According to PBEsol, rhombohedral PdAu$_{2}$Zn$_{2}$ (R-3m) has a density of states within about 0.2 eV of the Fermi level of 0.220 states/eV per atom.
At the r2SCAN-L level, orthorhombic Ti$_{6}$Cd$_{2}$Cu (Fmmm) shows a density of states within about 0.2 eV of the Fermi level of 0.816 states/eV per atom.
According to r2SCAN+SOC, orthorhombic LuTaGe$_{4}$ (Amm2) has a density of states within about 0.2 eV of the Fermi level of 0.241 states/eV per atom.
According to HSE06, tetragonal MnAl (P4/mmm) (at 10 GPa) has a density of states within about 0.2 eV of the Fermi level of 0.301 states/eV per atom, a spin polarisation near the Fermi level of -42.09 % and a largest spin moment on one atom of 3.673 μB. In the lab, MnAl (τ, P4/mmm) at ambient pressure shows an ordered moment of 1.94 μB (for Mn).
At the r2SCAN+SOC level, tetragonal Ta$_{3}$W$_{2}$ (I4/mmm) shows a density of states within about 0.2 eV of the Fermi level of 0.849 states/eV per atom.
According to LDA, Si5C (P3m1) (+1.6% biaxial strain in the (0001) plane, other dimensions held) has a density of states within about 0.2 eV of the Fermi level of 0.121 states/eV per atom, an energy relative to the unstrained cell of 5.468 meV/atom and a mean in-plane stress, positive in tension of 3.390 GPa.
According to SCAN, Cd3BeN2O (P4/mmm) has a density of states within about 0.2 eV of the Fermi level of 0.081 states/eV per atom.
According to vdW-DF2, monoclinic ScHfZr$_{3}$ (Cm) (+1.6% biaxial strain in the (001) plane) has a density of states within about 0.2 eV of the Fermi level of 1.645 states/eV per atom, an energy relative to the unstrained cell of 4.509 meV/atom and a mean in-plane stress, positive in tension of 1.852 GPa.
According to r2SCAN-L, hexagonal SrAuSi (P6$_{3}$/mmc) has a density of states within about 0.2 eV of the Fermi level of 0.721 states/eV per atom.
At the HSE06 level, Ti4ZrN4 (I4/m) (-1.5% biaxial strain in the (001) plane) shows a density of states within about 0.2 eV of the Fermi level of 0.369 states/eV per atom, an energy relative to the unstrained cell of 7.861 meV/atom and a mean in-plane stress, positive in tension of -8.148 GPa.
According to HSE06, tetragonal BaCrNiAs$_{2}$ (I-4m2) (at 8 GPa) (remark: doubtful) has a density of states within about 0.2 eV of the Fermi level of 0.171 states/eV per atom, a spin polarisation near the Fermi level of 99.95 % and a largest spin moment on one atom of 3.178 μB.
According to r2SCAN, tetragonal In$_{2}$Si (I4/mcm) (on the lattice of In2Al) has a density of states within about 0.2 eV of the Fermi level of 0.394 states/eV per atom, a Drude plasma energy (mean over directions) of 8.700 eV, a Drude plasma energy (in the basal plane) of 8.260 eV, a Drude plasma energy (along c) of 9.519 eV, a resistivity times mean free path, ρλ (mean over directions) of 8.491 10⁻¹⁶ Ω m² and a resistivity times mean free path, ρλ (in the basal plane) of 9.157 10⁻¹⁶ Ω m².
At the WC level, cubic TiRuAl$_{2}$ (Fm-3m) shows a density of states within about 0.2 eV of the Fermi level of 1.091 states/eV per atom, a mean Fermi velocity of 2.418 10⁵ m/s, a spin polarisation near the Fermi level of 58.35 % and a largest spin moment on one atom of 0.389 μB.
At the PBEsol level, orthorhombic W$_{3}$Ag (Cmmm) shows a density of states within about 0.2 eV of the Fermi level of 0.611 states/eV per atom and a mean Fermi velocity of 5.413 10⁵ m/s.
According to AM05, VRuO4 (Cmmm) has a density of states within about 0.2 eV of the Fermi level of 0.585 states/eV per atom.
According to HSE06, Ti2Zr4B3C (C2) (on the lattice of Hf2Zr4B3C) has a density of states within about 0.2 eV of the Fermi level of 0.363 states/eV per atom.
According to r2SCAN, WMoRu5Ir (Amm2) has a density of states within about 0.2 eV of the Fermi level of 0.810 states/eV per atom.
At the HSE06 level, Sc3N2 (R-3m) shows a density of states within about 0.2 eV of the Fermi level of 0.462 states/eV per atom, an elastic constant C11 of 300.2 GPa, an elastic constant C12 of 80.80 GPa, an elastic constant C13 of 39.97 GPa, an elastic constant C33 of 271.2 GPa and an elastic constant C44 of -48.45 GPa.
According to HSE06, hexagonal Ir$_{2}$B (P6$_{3}$/mmc) has a density of states within about 0.2 eV of the Fermi level of 0.489 states/eV per atom.
At the r2SCAN level, AlTiSiN (P63mc) shows a density of states within about 0.2 eV of the Fermi level of 0.564 states/eV per atom.
At the HSE06 level, hexagonal MnFe (P-6m2) shows a density of states within about 0.2 eV of the Fermi level of 0.709 states/eV per atom and a mean Fermi velocity of 5.896 10⁵ m/s.
According to PBEsol+SOC, tetragonal TiRhZn (P4mm) has a density of states within about 0.2 eV of the Fermi level of 0.583 states/eV per atom.
According to HISS, hexagonal Mg$_{4}$IrRhSn$_{2}$ (P-6m2) has a density of states within about 0.2 eV of the Fermi level of 0.304 states/eV per atom.
At the OFR2 level, hexagonal BaPtZn (P6$_{3}$/mmc) (+1% uniaxial strain along [11-20]) shows a density of states within about 0.2 eV of the Fermi level of 0.430 states/eV per atom.
At the PBEsol level, cubic Sr$_{2}$AgAl (Fm-3m) shows a density of states within about 0.2 eV of the Fermi level of 0.788 states/eV per atom, a mean Fermi velocity of 4.266 10⁵ m/s, a shear modulus (Hill average) of 15.22 GPa, a Young's modulus (Hill average) of 39.49 GPa, an elastic constant C11 of 41.60 GPa and an elastic constant C12 of 27.98 GPa.
According to LDA, tetragonal MoRu$_{5}$Al$_{4}$ (P4/mmm) has a density of states within about 0.2 eV of the Fermi level of 0.758 states/eV per atom.
According to N12, trigonal Mn$_{2}$OSe (P3m1) (at 1 GPa) has a density of states within about 0.2 eV of the Fermi level of 0.562 states/eV per atom, a mean Fermi velocity of 2.424 10⁵ m/s, a spin polarisation near the Fermi level of 24.07 % and a largest spin moment on one atom of 2.269 μB.
At the LDA level, LaZnGa2 (R-3m) shows a density of states within about 0.2 eV of the Fermi level of 0.385 states/eV per atom and a mean Fermi velocity of 5.758 10⁵ m/s.
At the PBEsol level, PdCuZn2 (Fm-3m) (on the lattice of PdCuAl2) shows a density of states within about 0.2 eV of the Fermi level of 0.311 states/eV per atom, a mean Fermi velocity of 11.13 10⁵ m/s, a Drude plasma energy (mean over directions) of 8.831 eV and a resistivity times mean free path, ρλ (mean over directions) of 7.216 10⁻¹⁶ Ω m².
According to HISS+SOC, NiTe (Cmcm) (on the lattice of PtTe) has a density of states within about 0.2 eV of the Fermi level of 0.486 states/eV per atom and a mean Fermi velocity of 5.694 10⁵ m/s.
According to OFR2, orthorhombic TaAgInSn (Pmmm) has a density of states within about 0.2 eV of the Fermi level of 0.642 states/eV per atom and a mean Fermi velocity of 4.373 10⁵ m/s.
At the v2-sregTM level, Nb3Cu (Cmmm) (on the lattice of Nb3Pd) shows a density of states within about 0.2 eV of the Fermi level of 0.877 states/eV per atom and a mean Fermi velocity of 4.071 10⁵ m/s.